First-principles data

compound; system; method; remark; result
gas-phase dissociative ionization e⁻ + Nb(SiMe3)Cl4 → Nb(SiMe3)Cl3 + Cl⁺ + 2 e⁻; -; PBE0-D3(BJ)//ωB97X-D3(BJ); not checked against measurements; Eth (thermochemical, 0 K) 16.33 eV
perovskite BaTiO3 with 1 Sc for Ti and 1 F for O in 8 formula units; lowest arrangement found, stress-free, space group Cm, pseudocubic axes a ≤ b ≤ c; DFT-LDA; "not checked against measurements; the cell is polar, so this may be a frozen ferroelectric's response; includes local shifts around the defects"; P_ionic from formal oxidation states 17.4 μC/cm2